ordered Hf0.2Ti0.8N (No. 71) was studied in PET-MAD-S 1.6 (machine-learned potential), where its volume per atom equals 10.0 Å³ per atom.

Within HSE06@PBE, the (110) surface plane of Na4H3F (No. 123) (11.8 Å thin film) is found to have a computed direct band gap of 4.353 eV.

A neutral Si_Sn center in ordered Si0.5Ge0.25Sn0.25 (No. 115) (32-atom cell, chemical potentials of the pure elements) was studied in PBEsol, where its formation energy equals -0.26 eV.

A Fe_Co center in MoCoNiSi3 (No. 160) (25% Fe doping) was studied in PBE (remark: doubtful: the average over energy may be far from the value at the Fermi level itself, and can even change the other way), where its average DOS within approximately ±0.4 eV of the Fermi level equals 0.504 states/eV per atom.

Within PBEsol, the (010) surface of In4P2AsSb (Cm) (8.6 Å film) is found to have a computed direct band gap of 1.011 eV.

Within PBE, the (11-20) surface plane of ZnHfO3 (No. 161) (5.3 Å thin film) (remark: doubtful: it includes the strain energy of another functional's geometry) is found to have a surface energy σ of 1.39 J m-2.

A neutral Y_La center in lanthanum yttrium oxide (No. 156) (in-plane strain: +2% biaxial, plane: (0001), cell size: 30 atoms, μi = μi(pure element)) was studied in r2SCAN (remark: doubtful: it includes the strain energy of another functional's geometry), where its formation energy equals -0.38 eV.

A neutral Al-on-Sc antisite (site 3 of 3) in Sc7AlN8 (Cmmm) (32-atom cell) was studied in LDA, where its average nearest-neighbor outward relaxation at the defect site equals -0.068 angstrom and its largest host-atom relaxation distance equals 0.090 angstrom.

A neutral V_O center (next to 1 Ge) in Hf2GeSiO8 (No. 82) (24 atoms/cell) was studied in PBEsol, where its computed largest energy gap near the Fermi level equals 3.165 eV and its computed energy gap between occupied and unoccupied states equals 3.165 eV.

Within PBEsol, a neutral Cu_Ga center in CuGaAl (No. 216) (24 atoms/cell) is found to have an average DOS within approximately ±0.4 eV of the Fermi level of 0.294 states/eV per atom.

Within GFN1-xTB (tight binding), NbWMo2S8 (No. 25) is found to have an average DOS within approximately ±0.4 eV of the Fermi level of 0.368 states/eV per atom.

Within LDA, an Ag_Cd center in MgCdZn2O4 (No. 6) (substitution level 1/4) is found to have a computed largest energy gap near the Fermi level of 0.232 eV and a computed energy gap between occupied and unoccupied states of 0.053 eV.

ZnCdAl4O8 (No. 216) was studied in PBE, where its direction-averaged hole mass mh (harmonic mean) equals 0.890 mₑ, its polycrystalline shear modulus in the Voigt-Reuss-Hill approximation equals 78.98 GPa, its E_VRH equals 206.8 GPa, its highest zone-center phonon frequency of the computed cell equals 797.0 cm⁻¹, its enthalpy of mixing ΔH_mix from the Fd-3m end members CdAl2O4 and ZnAl2O4 equals 15.74 meV atom⁻¹ and its polycrystalline Poisson's ratio ν (Hill average) equals 0.309.

Within r2SCAN, Al5SbPAs3 (No. 8) is found to have a direction-averaged hole mass mh (harmonic mean) of 0.364 mₑ.

Within PBE+D3(BJ), a freestanding sheet of ordered SnS0.5Se1.5 (No. 6) (thickness 1 layer) is found to have an average nearest-neighbor distance of 2.663 angstrom, a distance between the outermost atomic planes of 3.234 angstrom, an a of 3.787 angstrom and a cell parameter along the b axis of 6.549 angstrom.

Within PBEsol, ZrTi5N6 (No. 12) is found to have an average DOS within approximately ±0.4 eV of the Fermi level of 0.396 states/eV per atom, a polycrystalline shear modulus in the Voigt-Reuss-Hill approximation of 187.6 GPa and an E_VRH of 462.4 GPa.

Within PBE0@PBE, a neutral V_Ta center in LiGeTaO5 (No. 15) (32 atoms/cell) is found to have a computed largest energy gap near the Fermi level of 2.708 eV, a computed energy gap between occupied and unoccupied states of 1.226 eV, a total spin moment ms of the cell of 5 Bohr magnetons and a maximum site-projected spin moment of 0.538 Bohr magnetons.

HfTiN2O (No. 9) was studied in PBE (remark: doubtful), where its direction-averaged hole mass mh (harmonic mean) equals 1.687 mₑ.

Within PBE, the (100) surface plane of Sc2AlN3 (No. 12) (9.2 Å thin film) is found to have a CBM depth below vacuum of 3.22 eV.

Within GW (G0W0 from PBE), LiH (Fm-3m) is found to have a computed band gap of 4.52 eV.

Within PBE+D3(BJ), Lu2GaAlO6 (No. 12) (remark: doubtful: it includes the strain energy of another functional's geometry) is found to have an E_form of -3.01 eV/atom.

Within LDA, Sn6Ge8Si3C3 (No. 6) is found to have a volume per atom of 20.9 Å³ per atom.

Within r2SCAN, a freestanding sheet of ordered GaSe0.5S0.5 is found to have a mean in-plane stiffness (2D Young's modulus) of 82.73 N/m.

Within PBE, Ge3Si3N8 (R3) is found to have an a of 9.439 angstrom and a unit-cell parameter c of 5.797 angstrom.